Simulation summary

Compound, Case, Method, Remark, Result
amorphous SiO2 surface with an OH density of 4.1 nm⁻², "etch step (*O)2SiF(OH) + HF(g) + H2O(g) → (*O)SiF2(OH) + *OH + H2O(g) (HF breaking the Si-O back bond, with H2O as the proton's relay), four-coordinate silicon site, initial bond distances 1.59 Å to fluorine and 1.59, 1.61 and 1.63 Å to oxygen, 1.45 nm² cell", rev-vdW-DF2//r²SCAN+rVV10, "not checked against measurements; one patch of a glass that a learned potential made; one site of one small amorphous model; the reference surface relaxed to a lower form; the surface is metastable, as it has a lower form", "combined adsorption energy of the two reactant molecules before reaction (negative = exothermic) -1.18 eV; ΔE_rxn (separated reactants → separated products) -0.28 eV; reaction energy ΔE = E(separated products) − E(separated reactants), best site found -0.69 eV; final-state energy before desorption, relative to the separated reactants -0.94 eV"
H-covered Si(110) with one adatom bound to each topmost Si, "etch step (*Si)(*SiH)2SiH + HF(g) + H2O(g) → (*Si)(*SiH)2SiF + H2(g) + H2O(g) (HF replacing H, with H2O as the proton's relay), 1.25 nm² supercell", RPBE//r²SCAN+rVV10, not checked against measurements, combined adsorption energy E_ads of both molecules in the pre-reaction complex (negative if favourable) -0.26 eV; ΔE (separated reactants → separated products) -0.84 eV; adsorbed product complex energy with respect to the isolated reactants -0.86 eV; desorption energy E_des of both gas-phase products 0.02 eV
amorphous Si3N4 with 4.3 NH2 and 4.3 NH per nm², "etch step (*N)3Si(NH2) + HF(g) + HF(g) → (*N)2SiF(NH2) + *NH + HF(g) (HF breaking the Si-N back bond, with a second HF as the proton's relay), at one SiN₄ unit with initial-state Si–N distances of 1.73, 1.73, 1.79 and 1.79 Å, lateral cell area 1.16 nm²", rev-vdW-DF2//r²SCAN+rVV10, "not checked against measurements; one patch of a glass that a learned potential made; one site of one small amorphous model; the surface is metastable, as it has a lower form", "combined adsorption energy of the two reactant molecules before reaction (negative = exothermic) -1.71 eV; reaction energy ΔE = E(separated products) − E(separated reactants), best site found -1.93 eV"
"Ge(110), with one H on each top Ge atom", "etch step (*Ge)GeF3 + HF(g) + NH3(g) → *GeH + GeF4(g) + NH3(g) (HF breaking the last Ge-Ge back bond, with NH3 as the proton's relay; once the site has reacted with 2 HF), 1.36 nm² cell", rev-vdW-DF2//r²SCAN+rVV10, not checked against measurements, "combined adsorption energy of the two reactant molecules before reaction (negative = exothermic) -1.04 eV; ΔE_rxn (separated reactants → separated products) -0.30 eV; final-state energy before desorption, relative to the separated reactants -0.68 eV; desorption energy of the two gaseous products together 0.37 eV"
(100) surface of Si0.5Ge0.5 in the 2×1 reconstruction with one H at each end of every dimer, "etch step (*Si)Si(OH)3 + H2O(g) + H2O(g) → *SiH + H2O(g) + Si(OH)4(g) (H2O breaking the last Si-Si back bond, with a second H2O as the proton's relay; once the site has reacted with 2 H2O), starting coordination of the Si site: 3 O at 1.63, 1.64, 1.65 Å + 1 Si at 2.36 Å, scissile bond 2.36 Å, A_cell = 1.22 nm²", HSE06-D3(BJ)//r²SCAN+rVV10 with a ωB97M-V cluster correction, not checked against measurements; one random arrangement of the alloy, combined adsorption energy E_ads of both molecules in the pre-reaction complex (negative if favourable) -0.91 eV